First-principles data

1. MgZn3O4 (P-43m), -1.5% uniaxial strain along [001]: PBEsol on HSE06 bands+SOC 300 K electron mobility averaged over x, y and z 237.6 cm2/V·s, longitudinal electron mobility (parallel to stress, 300 K) 236.1 cm2/V·s, average electron mobility perpendicular to the stress at 300 K 238.4 cm2/V·s
2. GaBAs2 (R3m): PBEsol on HSE06 bands+SOC (remark: doubtful: the result may have an error that comes from the set-up or the analysis) 300 K electron mobility averaged over x, y and z 254.5 cm2/V·s, mobility of electrons within the basal plane at T = 300 K 261.9 cm2/V·s, 300 K electron mobility along the crystallographic c-axis 239.7 cm2/V·s, directionally averaged electron mobility in the plane of the applied strain at T = 300 K 250.8 cm2/V·s, electron drift mobility at 300 K, perpendicular to the strain plane 261.9 cm2/V·s, μ_p at 300 K (isotropic average) 988.3 cm2/V·s
3. chalcopyrite zinc silicon phosphide (I-42d), biaxial ε_∥ = +2%, (100) plane: PBEsol on HSE06 bands+SOC 300 K electron mobility averaged over x, y and z 580.3 cm2/V·s, directionally averaged electron mobility in the plane of the applied strain at T = 300 K 724.9 cm2/V·s, electron drift mobility at 300 K, perpendicular to the strain plane 291.0 cm2/V·s [experiment: ZnSiP2 (I-42d): electron mobility 100 cm²/(V s) (n-type, 1e17-1e18 cm-3)]
4. ScInN2 (Pmma): PBEsol on HSE06 bands+SOC 300 K electron mobility averaged over x, y and z 398.9 cm2/V·s, μ_p at 300 K (isotropic average) 52.42 cm2/V·s